DFT results

Formula, System, Theory, Remark, Result
Ir(cyclo[CH2CHCHCHCHCH])(EtCp) at Ir(100), -, rev-vdW-DF2, "this method missed its lab check; an adsorbate's ring lies on the surface, and has nearly left its metal", "ΔE_f (vs. Ir(s), CH4(g), H2(g)) 9.25 eV"
V_O near an interface of Al2O3/SiO2/Si(001), "1.4 Å into the amorphous SiO2 from interface 4, the lower (001) face of Si against SiO2, at a site bonded to 2 Si, Fermi level at the VBM of Si, against O2 molecules", HSE06, one site in one model; includes a wider rearrangement of the stack; not checked against measurements, "ΔE_f, charge state +2 6.19 eV"